DFT results

YSbI6 [R3, rhombohedral] by an optimally tuned hybrid (PBE-based, with a spin-orbit correction) → theoretical lowest direct band gap minus fundamental band gap from the optimally tuned hybrid 0.04 eV
rock-salt SrTe [Fm-3m, cubic] by an optimally tuned hybrid (PBE-based, with a spin-orbit correction) → theoretical lowest direct band gap minus fundamental band gap from the optimally tuned hybrid 0.90 eV
Hf3SiO8 [I-42m] by an optimally tuned hybrid (PBE-based, with a spin-orbit correction) → theoretical lowest direct band gap minus fundamental band gap from the optimally tuned hybrid 0.23 eV
ZnHfN2 [P3m1, trigonal] by an optimally tuned hybrid (PBE-based, with a spin-orbit correction) → theoretical lowest direct band gap minus fundamental band gap from the optimally tuned hybrid 0.33 eV
In2P2Se3S5 [P21] by an optimally tuned hybrid (PBE-based, with a spin-orbit correction) → theoretical lowest direct band gap minus fundamental band gap from the optimally tuned hybrid 0.27 eV
Ag2CuPS4 [I-42m, tetragonal] by an optimally tuned hybrid (PBE-based, with a spin-orbit correction) → theoretical lowest direct band gap minus fundamental band gap from the optimally tuned hybrid 0.27 eV
Al4Sb3As [P-43m, cubic] by an optimally tuned hybrid (PBE-based, with a spin-orbit correction) → theoretical lowest direct band gap minus fundamental band gap from the optimally tuned hybrid 0.17 eV